Calculations on a Zn atom (bonded to 4 O; 3.79 Å from the defect) at an O vacancy with one H 2.8 Å away (charge -1; as H on metal; the missing O was bonded to 3 Ga; the metals nearest to the vacant site are Ga at 1.5 Å, Ga at 1.6 Å, Ga at 2.3 Å, Ga at 2.9 Å and Ga at 3.1 Å) in Ga-Zn-O in the amorphous phase (Ga:Zn at. ratio 5:1) with LAK on r2SCAN geometries (remark: such values missed their lab check; a learned potential made the glass; metals trap two of the electrons) yield a ⁶⁷Zn NQCC (C_Q) of 13.4 MHz.

With r2SCAN+rVV10//rev-vdW-DF2, we obtain for the reaction SiH3CH3* → SiH2CH3* + H* on Ni/Si-terminated NiSi(111) precovered with 2.6 Si per nm² (1.16 nm² cell) (remark: the same calculation in rev-vdW-DF2 missed its lab check on clean surfaces' barriers) an E_TS − E_IS, with the adsorbed reactant as initial state of 0.28 eV, a reverse barrier referenced to the products adsorbed separately of 1.20 eV, an E_TS − E(gas-phase reactant) of -0.03 eV and a coverage-induced shift of the transition-state energy from its clean-surface value, both relative to the gas phase of 0.27 eV.